Calculated properties

We ran G0W0@ωB97X-D3(BJ)//ωB97X-D3(BJ) on gaseous SnH2(tBu) (name: (tert-butyl)dihydridotin) (remark: not checked against measurements) and found that its electron binding energy of occupied level 7, numbered downward from the highest with degenerate levels taken together is 13.3 eV, its electron binding energy of occupied level 8, numbered downward from the highest with degenerate levels taken together is 13.8 eV, its electron binding energy of occupied level 9, numbered downward from the highest with degenerate levels taken together is 14.5 eV, its electron binding energy of occupied level 10, numbered downward from the highest with degenerate levels taken together is 14.9 eV, its electron binding energy of occupied level 11, numbered downward from the highest with degenerate levels taken together is 15.2 eV and its electron binding energy of occupied level 12, numbered downward from the highest with degenerate levels taken together is 16.4 eV.